Task: estimate the r2SCAN result for Au1 F5 Li2 in P21/c, #14.
Answer: formation energy -2.14 eV/atom

Q: What does r2SCAN give for Ba2 H6 Li1 Na1 in P-6m2, #187?
A: The volume is 13.9 Å³/atom.

Task: estimate the r2SCAN result for CaTa2O6 in P2/c.
Answer: density 7.06 g/cm³, energy above competing phases 35 meV/atom and cohesive energy 7.15 eV/atom

Task: estimate the HSE06 result for antifluorite Na2Se.
Answer: theoretical least direct gap 3.05 eV

Q: What does r2SCAN+rVV10 give for Au1 Cs6 Sb1 Te1 in Imm2, #44?
A: The formation energy is -0.69 eV/atom.

Task: estimate the r2SCAN+rVV10 result for Cu1 K1 Pd1 Se5 in P21/m, #11.
Answer: formation energy -0.49 eV/atom

Q: What does r2SCAN give for Ba1 Li2 P2 in I4/mmm, #139?
A: The formation energy is -0.99 eV/atom.

Task: estimate the PBE result for KMnCrF6 in F-43m.
Answer: density 3.25 g/cm³ and cohesive energy 4.39 eV/atom
As measured, KMnCrF6 (tetragonal) has a density of 3.377 g/cm³ (X-ray density).